HgZn$_{3}$SSe$_{3}$ [Cm] was studied in DFT (r2SCAN), where its CBM effective mass equals 0.10 m_0. Within DFT (PBEsol), Si$_{8}$CGe$_{7}$ [Cm] is found to have an a-axis length of 12.51 angstrom, a b-axis lattice constant of 7.584 angstrom and a c-axis length of 9.060 angstrom. Within DFT (PBEsol), GaAl2AsSb2 [I-4m2] is found to have a theoretical min. direct gap of 0.377 eV. Within DFT (r2SCAN), ordered Ga$_{0.2}$Al$_{0.8}$N (100) [I$\bar{4}$] (3.5 Å thick film) is found to have a specific surface energy of 3.71 J/m2. The (110) surface of TaMo [Pmmm] (11.7 Å film) was studied in MACE-MPA-0 (machine-learned potential), where its specific surface energy equals 3.07 J/m2. Within DFT (PBEsol), ZnSb$_{2}$ [P4$_{3}$2$_{1}$2] is found to have a volume per atom of 30.5 Å³/atom. Within HISS, neutral $\mathrm{Y_{Zn}}$ in Y$_{3}$Zn$_{2}$Si$_{4}$ [C2/m] (27-atom supercell) is found to have a density of electronic states g(E) within roughly 0.4 eV on either side of the Fermi level of 0.268 states/eV per atom. Within DFT (r2SCAN), P substituting for O (site 1 of 3) in a sheet of AsO2 (1 in 16) is found to have a theoretical maximum gap around the Fermi energy of 1.903 eV and a theoretical E$_{gap}$ (HOMO-LUMO) of 1.595 eV. $\mathrm{B_{C}}$ (next to 3 Ti and 3 V) in Ti$_{4}$VAl$_{2}$C$_{3}$ [R$\bar{3}$m] (1 out of 12) was studied in PET-OMat-S (machine-learned potential), where its ΔE$_{sub}$ equals 0.85 eV. Neutral $\mathrm{Vac_{P}}$ in Ba$_{2}$AlSiP [P$\bar{1}$] (30-atom supercell) was studied in DFT (PBEsol), where its mean outward relaxation of the nearest neighbours around the defect equals -0.224 angstrom and its displacement d$_{max}$ of the most displaced host atom equals 0.234 angstrom. Within PBEsol+DMFT, Mn8LiCo15Si8 [F-43m] is found to have a largest long-lived d-shell local moment in the paramagnetic state of 3.307 Bohr magnetons and an instantaneous d-shell moment (maximum over sites) of 3.501 Bohr magnetons. NbCoC$_{2}$ [P4/mmm] was studied in r2SCAN+rVV10 (remark: doubtful: it includes the strain energy of another functional's geometry), where its mixing energy relative to NbC and CoC in the Fm$\bar{3}$m structure equals 163.2 meV per atom. Neutral $\mathrm{Vac_{Ba}}$ in Ba$_{2}$SrReO$_{6}$ [C2/m] (30-atom supercell, elemental reference states) was studied in hybrid DFT (HSE06) (remark: doubtful: it includes the strain energy of another functional's geometry), where its formation energy E$_{f}$ equals 2.68 eV. Within DFT (r2SCAN), Mg$_{2}$Sc$_{3}$Hf [P4/mmm] is found to have an a-axis length of 3.253 angstrom and a c-axis length of 13.27 angstrom. Within hybrid DFT (HSE06), $\mathrm{Ti_{Zr}}$ (site 2 of 3) in Zr$_{2}$S$_{3}$ [P$\bar{3}$1c] (1 out of 16) is found to have a density of electronic states g(E) within roughly 0.4 eV on either side of the Fermi level of 0.328 states/eV per atom. The (11-20) surface of NbWSi2C4 [P3m1] (6.3 Å film) was studied in vdW-DF2 (remark: doubtful: it includes the strain energy of another functional's geometry), where its specific surface energy equals 1.62 J/m2.